Computed values

| Crystal | Symmetry | Case | Theory | Result |
|---|---|---|---|---|
| ZrAuCu intermetallic | P-6m2, #187 | substitutional Pd on the Au site, dopant: Pd, 16.7% | r²SCAN | density of electronic states g(E) within roughly 0.4 eV on either side of the Fermi level 0.643 states/eV per atom |
| BaCaMg2P2H2 | Imma, #74 | - | PET-OMat-S (machine-learned potential) | bulk modulus K 39 GPa |
| YFe2GeP (100) surface | I4mm, #107 | film thickness 7.7 Å | HSE06 | density of electronic states g(E) within roughly 0.2 eV on either side of the Fermi level 0.237 states/eV per atom; spin polarization near E_F 60.44 %; maximum local spin moment 2.757 μB |
| CaIrRu intermetallic | Imma, #74 | - | PBEsol | density of electronic states g(E) within roughly 0.4 eV on either side of the Fermi level 1.185 states/eV per atom; VRH shear modulus G 47.91 GPa; Young's modulus E in the Hill approximation 131.4 GPa; isotropic Poisson ratio (VRH) 0.371; speed of sound (longitudinal, polycrystalline) 4.684 km/s; aggregate shear-wave velocity V_S 2.121 km/s |